PBE0-D3(BJ) predicts that gaseous Ru(thd)2 (thd: 2,2,6,6-tetramethyl-3,5-heptanedionato) has a relative energy of the singlet state with respect to the triplet of 67.2 kJ mol⁻¹. PW6B95-D3(BJ)//ωB97X-D3(BJ) gives gaseous Mo(SiH3)I3 (remark: the singlet is spin-contaminated, so the true gap may be twice this) a singlet–triplet splitting E(S) − E(T) of 31.9 kJ mol⁻¹. PBE0-D3(BJ)//ωB97X-D3(BJ) gives gaseous ReCl5 (remark: the singlet is spin-contaminated, so the true gap may be twice this; strong spin-orbit coupling is left out) a singlet–triplet splitting E(S) − E(T) of 29.9 kJ mol⁻¹. ωB97M-V//PBE0-D3(BJ) gives gaseous Ru(tfac)2 (tfac: trifluoroacetylacetonato) a relative energy of the singlet state with respect to the triplet of 53.7 kJ mol⁻¹. PBE0-D3(BJ)//ωB97X-D3(BJ) predicts that gaseous Rh(EtCp) (remark: the singlet is spin-contaminated, so the true gap may be twice this) has a singlet–triplet splitting E(S) − E(T) of 25.5 kJ mol⁻¹. ωB97M-V//ωB97X-D3(BJ) predicts that gaseous NiH(EtCp) (remark: the singlet is spin-contaminated, so the true gap may be twice this) has a singlet–triplet splitting E(S) − E(T) of 36.1 kJ mol⁻¹. PW6B95-D3(BJ)//ωB97X-D3(BJ) gives gaseous Mo(HCOO)Cl3 (remark: the singlet is spin-contaminated, so the true gap may be twice this) a singlet–triplet splitting E(S) − E(T) of 33.5 kJ mol⁻¹. ωB97M-V//ωB97X-D3(BJ) gives gaseous Mo(CH3O)(OH)Cl2 (remark: the singlet is spin-contaminated, so the true gap may be twice this) a singlet–triplet splitting E(S) − E(T) of 35.7 kJ mol⁻¹. ωB97M-V//ωB97X-D3(BJ) gives gaseous Ni(acac)Cl (acac: acetylacetonate) (remark: the singlet is spin-contaminated, so the true gap may be twice this) a singlet–triplet splitting E(S) − E(T) of 40.6 kJ mol⁻¹. PW6B95-D3(BJ)//ωB97X-V predicts that gaseous Mo(acac)2(OH)2 (acac: acetylacetonate) (remark: the singlet is spin-contaminated, so the true gap may be twice this) has a singlet–triplet splitting E(S) − E(T) of 32.1 kJ mol⁻¹. ωB97M-V//ωB97X-D3(BJ) predicts that gaseous Ni(SiH3)(acac) (acac: acetylacetonate) (remark: the singlet is spin-contaminated, so the true gap may be twice this) has a singlet–triplet splitting E(S) − E(T) of 34.9 kJ mol⁻¹. PW6B95-D3(BJ)//ωB97X-D3(BJ) predicts that gaseous RhCl(CO) (remark: the singlet is spin-contaminated, so the true gap may be twice this) has a singlet–triplet splitting E(S) − E(T) of 18.3 kJ mol⁻¹.